First-principles data

r²SCAN+rVV10 predicts that a free-standing (011) film of 8 cation layers cut from polar orthorhombic (Pca21) ZrO2 (polar axis c, with 1 × (Cl⁻ added on the positive face and H⁺ added on the negative face) per 38 Å² cell) (remark: not checked against measurements) has a mean Bader charge of the cations in cation layer 1 from the face the polarization points toward of 2.60 e, a mean Bader charge of the cations in cation layer 2 from the face the polarization points toward of 2.66 e, a mean Bader charge of the cations in cation layer 3 from the face the polarization points toward of 2.68 e, a mean Bader charge of the cations in cation layer 4 from the face the polarization points toward of 2.67 e, a mean Bader charge of the cations in cation layer 5 from the face the polarization points toward of 2.68 e and a mean Bader charge of the cations in cation layer 6 from the face the polarization points toward of 2.68 e.